Calculated properties

r²SCAN gives Pb9Cu4Se9S2 (space group C2/m, #12) a magnetic moment of 0.00 Bohr magnetons per atom.
r2SCAN+rVV10 gives CaAgBi (space group P63mc, #186) a magnetic moment of 0.00 Bohr magnetons per atom.
r²SCAN predicts that LiPdH (space group P4/mmm, #123) has a magnetic moment of 0.00 Bohr magnetons per atom.
r2SCAN+rVV10 predicts that LiZr2Ir2CuSn2 (space group R3m, #160) has a magnetic moment of 0.00 Bohr magnetons per atom.
r²SCAN gives Ni2Al3Si (space group R3m, #160) a magnetic moment of 0.00 Bohr magnetons per atom.
r²SCAN gives PrNi2AlSi2 (space group Cmmm, #65) (remark: 4f moments left out) a magnetic moment of 0.00 Bohr magnetons per atom.
r²SCAN gives Ni3Pd5 (space group P4/mmm, #123) a magnetic moment of 0.56 Bohr magnetons per atom.
r²SCAN predicts that Li2CdZnIn2As2P2 (space group Fmm2, #42) has a magnetic moment of 0.00 Bohr magnetons per atom.
GGA-PBEsol gives Pa3Ge (space group Pm-3m, #221) a magnetic moment of 0.00 Bohr magnetons per atom.
GGA-PBEsol gives LaRu2Ga2B (space group P4/mmm, #123) a magnetic moment of 0.00 Bohr magnetons per atom.
r²SCAN gives WIr2B6 (space group Cmcm, #63) a magnetic moment of 0.00 Bohr magnetons per atom.
r2SCAN+rVV10 gives K3TlF6 (space group P21/c, #14) a magnetic moment of 0.00 Bohr magnetons per atom.
r²SCAN predicts that h-HfRuP has a magnetic moment of 0.00 Bohr magnetons per atom.
r²SCAN gives LiBO2 (space group Cmc21, #36) a magnetic moment of 0.00 Bohr magnetons per atom.
r2SCAN+rVV10 gives BaB3N3F2 (space group P321, #150) a magnetic moment of 0.00 Bohr magnetons per atom.
HSE gives Tl3PbNbO5 (space group Cm) a magnetic moment of 0.00 Bohr magnetons per atom.
r²SCAN gives HgBe4TeSe3 (space group Cm, #8) a magnetic moment of 0.00 Bohr magnetons per atom.
r²SCAN predicts that TiW3Si8 (space group P4/mmm, #123) has a magnetic moment of 0.00 Bohr magnetons per atom.
r²SCAN predicts that Ge5Si11 (space group P1, #1) has a magnetic moment of 0.00 Bohr magnetons per atom.
r²SCAN predicts that Th2S3-type Ti2O3 (space group Pnma, #62) has a magnetic moment of 0.00 Bohr magnetons per atom.
r²SCAN gives MgAl2GeN4 (space group I-42m) a magnetic moment of 0.00 Bohr magnetons per atom.
r²SCAN predicts that BaFe2N2 (space group Ibam, #72) has a magnetic moment of 0.00 Bohr magnetons per atom.
r2SCAN+rVV10 gives Sr3PbS4 (space group Pm-3m, #221) a magnetic moment of 0.00 Bohr magnetons per atom.
r²SCAN predicts that In2P12N21 (space group C2/m, #12) has a magnetic moment of 0.00 Bohr magnetons per atom.